interstitial O near the interface of SiO2 on 4H-SiC(11-20) (0.8 Å into the amorphous SiO2 from interface 1, bonded to 2 Si at charge 0, bonded to 2 Si at charge -2) was studied in DFT-r2SCAN (remark: one site in one model; a metastable level in HSE06; includes a wider rearrangement of the stack; its rebonding leaves an atom further out short of a bond; the defect moves or rebonds away from this site; not converged with the cell's size; its depth differs with its charge; the same calculation in HSE06 missed its lab check), where its transition level above valence band of 4H-SiC (-1/-2) equals 1.67 eV.